When indium on the palladium site in SrPdAgGe2 (I-4m2) (1/5 substitution) is calculated with r2SCAN, the ΔE_sub is 0.52 eV.
We ran HSE06 on F substituting for O in LaRu4Cu3O12 (Im-3) (1 in 24) (remark: doubtful: the cell isn't fully relaxed) and found that its ΔE_sub is -0.94 eV.
We ran r2SCAN on aluminum on the platinum site (site 2 of 3) in FePt5 (C2/m) (1/40 substitution) and found that its ΔE_sub is -2.05 eV.
When hafnium on the scandium site (16-fold site) in Sc3Pt7Si4 (P-1) (1/6 substitution) is calculated with MACE-MPA-0 (machine-learned potential), the ΔE_sub is 0.61 eV.
When nitrogen on the carbon site in YCoC (P42/mmc) (1/8 substitution) is calculated with PBEsol, the ΔE_sub is -2.30 eV.
We ran HSE06 on silicon on the gallium site (site 2 of 2) in ordered In0.5Ga0.5P (P1) (1/8 substitution) (remark: doubtful: it includes the strain energy of another functional's geometry) and found that its ΔE_sub is 1.83 eV.
When iridium on the cobalt site (12-fold site) in γ′-Co4N (1/32 substitution) is calculated with PBEsol, the ΔE_sub is 0.36 eV.
When antimony on the tin site in Rh3Sn (Pm-3m) (1/8 substitution) is calculated with r2SCAN+SOC, the ΔE_sub is 0.00 eV.
We ran PBEsol on copper on the iron site in ScFe4P2 (P42/mnm) (1/16 substitution) and found that its ΔE_sub is 0.83 eV.
When sulfur on the chlorine site in CsClF2 (R-3m) (1/8 substitution) is calculated with PBEsol, the ΔE_sub is 1.05 eV.
When Ag substituting for In in InTe (Fm-3m) (1 in 16) is calculated with SevenNet-0 (machine-learned potential), the ΔE_sub is 0.39 eV.
When Ca substituting for Mg in MgHg2Zn2Se5 (I-4m2) (1 in 5) is calculated with HSE06, the ΔE_sub is -0.81 eV.
When antimony on the germanium site in BaNiGe (Pnma) (1/8 substitution) is calculated with SevenNet-0 (machine-learned potential), the ΔE_sub is -0.59 eV.
We ran PET-OMAD-S (machine-learned potential) on Te substituting for Sb in MgAgSb (I-4c2) (1 in 8) and found that its ΔE_sub is -0.21 eV.
We ran r2SCAN+rVV10 on cesium on the radium site in RaAl2Te4 (I422) (1/4 substitution) and found that its ΔE_sub is 2.71 eV.
We ran r2SCAN+SOC on beryllium on the germanium site in Hf5Ge3 (P63/mcm) (1/12 substitution) (remark: doubtful: it includes the strain energy of another functional's geometry) and found that its ΔE_sub is 1.56 eV.
When cobalt on the iron site in Zr2Nb3Fe (R-3m) (1/4 substitution) is calculated with r2SCAN, the ΔE_sub is -0.38 eV.
When vanadium on the molybdenum site (next to 12 Fe and 4 Mo) in ScMo3Fe8 (P3m1) (1/9 substitution) is calculated with r2SCAN (remark: doubtful), the ΔE_sub is -0.09 eV.
We ran HSE06 on iridium on the magnesium site in antifluorite Mg2Si (1/32 substitution) (remark: doubtful: a missing or small moment may come from starting with too little spin, or none) and found that its ΔE_sub is 1.46 eV.
When lead on the niobium site in A15 Nb3Al (1/24 substitution) is calculated with HSE06, the ΔE_sub is 0.06 eV.
When thallium on the lead site in CsPbCl2Br (Cmmm) (1/6 substitution) is calculated with HSE06, the ΔE_sub is 1.58 eV.
We ran LDA on antimony on the silicon site in MgCu2SiS2Se2 (Fmm2) (1/4 substitution) (remark: doubtful: it includes the strain energy of another functional's geometry) and found that its ΔE_sub is 2.26 eV.
We ran PET-OMat-S (machine-learned potential) on gold on the silver site (site 3 of 7) in Ag7Al3 (Pm) (1/28 substitution) and found that its ΔE_sub is -0.30 eV.
When titanium on the zinc site in zincblende ZnS (1/16 substitution) is calculated with HSE06 (remark: doubtful: it includes the strain energy of another functional's geometry), the ΔE_sub is -0.39 eV.
We ran r2SCAN on Sn substituting for As in CaPd2PAs (I4mm) (1 in 9) and found that its ΔE_sub is 0.57 eV.
When copper on the zinc site in RuZn6 (Fm-3m) (1/24 substitution) is calculated with r2SCAN+SOC (remark: doubtful: it includes the strain energy of another functional's geometry), the ΔE_sub is -0.02 eV.
When mercury on the antimony site (site 1 of 3) in BiSb3S6 (P21/m) (1/12 substitution) is calculated with HSE06 (remark: doubtful: it includes the strain energy of another functional's geometry), the ΔE_sub is 1.14 eV.
We ran HSE06+D3(BJ) on phosphorus on the sulfur site (site 2 of 2) in Hf2TaS4Se2 (P-3m1) (1/16 substitution) (remark: doubtful: it includes the strain energy of another functional's geometry) and found that its ΔE_sub is 2.66 eV.
We ran r2SCAN on sulfur on the nitrogen site (4-fold site) in Nb4N5 (I4/m) (1/20 substitution) and found that its ΔE_sub is 1.77 eV.
When La substituting for Y in Y2IrPt3Al4 (P-4m2) (1 in 8) is calculated with PET-OMat-S (machine-learned potential), the ΔE_sub is 0.12 eV.
When Sb substituting for As in ScZr2As (Cmcm) (1 in 6) is calculated with SevenNet-0 (machine-learned potential), the ΔE_sub is 0.99 eV.
We ran r2SCAN on Sb substituting for Ge in chalcopyrite CdGeAs2 (I-42d) (1 in 10) and found that its ΔE_sub is 1.14 eV.